Compound; Space group; System; Method; Remark; Result
Hf2SSe3; P3m1, No. 156; biaxially strained by +2% in the (0001) plane; PBE+D3(BJ); -; "unit cell dimension a 3.760 Å; lattice parameter c 11.90 Å; ρ_calc 7.133 g/cm³; average nearest-neighbor distance ⟨dNN⟩ 2.638 Å; shortest S–neighbor distance in the first coordination shell 2.556 Å; maximum first-shell S–neighbour separation r_max 2.556 Å"
orthorhombic zinc germanium dinitride; Pna2_1, No. 33; -; revPBE; doubtful: it includes the strain energy of another functional's geometry; formation energy per atom -0.02 eV per atom
MgZnSe2; P-4m2; -; DFT-PBEsol; without LO-TO splitting; highest phonon wavenumber at q = 0 (without LO–TO splitting) 303 cm-1
TiMo2WS8; P3m1; -; DFT (LDA); -; DOS within ~0.4 eV of EF 0.131 states/eV per atom
Pb5Se2Te3; C2/m, No. 12; biaxially strained by +0.5% in the (001) plane; DFT-r2SCAN; -; directional harmonic mean hole mass ⟨1/mh*⟩⁻¹ 0.116 m_e
Y2ScInN4; R3m, No. 160; -; DFT (LDA); -; theoretical bandgap 0.75 eV
Ti4NbN5; I4/m, No. 87; biaxially strained by +1.5% in the (001) plane; DFT-r2SCAN; -; εzz (z normal to the (001) plane) -0.687 %
ZnInAlO4; Imma; -; MS2; -; theoretical minimum direct band gap 2.142 eV